crystal & symmetry & case & functional & remark & result \\
\hline
amorphous indium-zinc oxide (1:1 In:Zn) & - & In atom (bonded to 5 O; to 4 O without the defect; 2.55 Å from the defect) at interstitial H (charge +1; as a hydroxyl; nearest metals In at 2.6 Å, Zn at 2.6 Å, In at 2.6 Å, In at 2.7 Å and In at 3.2 Å) & r2SCAN & not checked against measurements; a learned potential made the glass; without the cell's charged background, about 0.2 eV higher per unit of positive charge; with the core hole its sign may differ & In 1s XPS binding energy shift (initial-state approximation) referenced to the mean of all In sites in the defect-free film 0.31 eV; initial-state indium 1s core-electron binding energy minus that of the same atom without the defect -0.17 eV \\
hydroxylated monoclinic HfO$_2$($\bar{1}$11) surface bearing 2.3 terminal OH and 2.3 bridging OH per nm² & - & reaction O-H* + SiBr4 → O-SiBr3* + HBr (first ligand exchange), 1.31 nm² surface cell & rev-vdW-DF2//r²SCAN+rVV10 & not checked against measurements & adsorption energy prior to reaction (negative values indicate binding) -1.35 eV; reaction energy from separated reactants to separated products at the most favorable site found -1.11 eV; pre-desorption reaction energy E$_{rxn}$ (vs. separated reactants) -0.71 eV \\
zinc-blende CdTe & F-43m & vacancy of Cd, net spin 1 μB at charge -1 and 0 μB at charge -2 & HSE06 & one charge is never the lowest (negative U); such values missed their lab check & effective phonon energy ħΩ in charge state -1, along the -1/-2 configuration coordinate 6 meV; E$_{rel}$ (q = -2, from the q = -1 geometry) 0.27 eV; Huang–Rhys factor on the q = -2 potential energy surface, starting from the q = -1 structure 33; effective phonon energy ħΩ in charge state -2, along the -1/-2 configuration coordinate 7 meV; emission bandwidth at 0 K for electron capture by a center of charge -1 0.13 eV \\
one Pt adatom at the triangular-microfaceted B step of the Ir(111) surface & - & - & transition-state theory on PBEsol with r²SCAN+rVV10's prefactor & the same calculation in r2SCAN+rVV10 missed its lab check on barriers & downhill hop rate across the step edge, per path, 25 °C 41000 s⁻¹; downhill hop rate across the step edge, per path, 100 °C 1.4e+06 s⁻¹; downhill hop rate across the step edge, per path, 250 °C 7.3e+07 s⁻¹; downhill hop rate across the step edge, per path, 400 °C 6.7e+08 s⁻¹ \\
AlPt & P2$_1$3 & unsupported 1.22-nm-thick nanosheet with (100) faces, made, 10 atomic planes, top and bottom Al/Pt-terminated and truncated 0.92 Å above the next Al/Pt plane, ordered Cl adatoms on the top face at a coverage of 4.2 nm⁻², 300 K, in-plane transport along the less conducting <100> axis & PBEsol + non-self-consistent spin-orbit coupling on rescaled r²SCAN geometries & not checked against measurements & G$_{ball}$/W 3.70 G₀/nm; area-normalized ballistic conductance 0.236 ×10¹⁵ S/m²; ballistic G/A as a fraction of the bulk value 1.19; bulk-normalized conductivity (CRTA, same τ as bulk) 1.06; ballistic conductance relative to the clean film along the same crystal direction 0.825 \\
InN (P63mc) with Sn on 2.78% of the In sites (8.9×10²⁰ cm⁻³) & - & periodic array of neutral dopants, at the undoped r2SCAN lattice, no spin-orbit coupling & r2SCAN & not checked against measurements & E$_F$ − E$_{CBM}$ of the pure host at equal electron concentration with a homogeneous compensating background charge 1.585 eV \\
first intermediate in the aqueous cleavage of the Si-H bond of Si-H at a corner of a ten-atom cage cut from silicon and capped with H, as on a (111) face (a cluster model of silicon) by NH2O⁻ & - & 3 further explicit waters, etchant at 1 mol/L, associative path; at this point: adduct & ωB97M-V/SMD//B3LYP-D4 & - & Wiberg bond order (WBO) of the silicon–hydrogen bond to the leaving group 0.88; IAO charge on the central Si atom 0.37 e; q$_{IAO}$(leaving H) -0.15 e; Wiberg bond index (WBI) for the new Si-O bond 0.37 \\
isolated Au adatom on Cu(110) under 1.5% biaxial compressive strain & - & - & RPBE & the same calculation in r2SCAN+rVV10 missed its lab check on metal adatoms & E$_{ad}$, free-atom reference (negative for exothermic adsorption) -2.827 eV \\
near-interface Si dangling bond backed by three Si, Si$_2$N$_2$O on Si(001) & - & 1.0 Å into the Si from interface 2, total charge 0, reaction: Si• + HF → Si-F + H & r2SCAN & one path at one site in one model; not checked against measurements & E(separated products) − E(separated reactants) 0.50 eV \\
amorphous indium-gallium oxide (1:2 In:Ga) & - & O atom (neighbours Ga at 1.87 Å (which has 4 O), Ga at 1.89 Å (4 O), Ga at 1.93 Å (4 O); 1.67 Å from the defect) at an O vacancy (charge +2; the missing O was bonded to 1 In and 2 Ga; nearest metals Ga at 2.0 Å, Ga at 2.1 Å, In at 2.2 Å, Ga at 3.3 Å and Ga at 3.5 Å) & r²SCAN with half a core hole & such values missed their lab check; a learned potential made the glass & oxygen K-edge absorption threshold shift ΔE relative to the same atom in the absence of the defect 0.30 eV; shift of the intensity-weighted mean energy of the O K-edge absorption vs. the same atom with the defect absent -0.33 eV \\
bare molybdenum (110) substrate & - & band of the symmetric stretch of H bonded to Mo and Si (mixed with the antisymmetric stretch of H bonded to Mo and Si; 2 modes per cell) at the reacting site after the step SiH4 → SiH3* + H*, 1.1 nm² supercell & PBEsol & such values missed their lab check in r2SCAN+rVV10; the product may have lower forms & harmonic vibrational frequency (intensity-weighted average) 1533 1/cm \\
AlN(10$\bar{1}$0) passivated with one OH group on every outermost Al and one H atom on every outermost N & - & band of the O-H stretch of OH bonded to Al (one mode per cell) at the reacting site after the step O-H* + HfCl4 → O-HfCl3* + HCl, 0.9 nm² supercell & rev-vdW-DF2 & the product may have lower forms & ⟨d⟩ of the stretching bonds 0.971 Å \\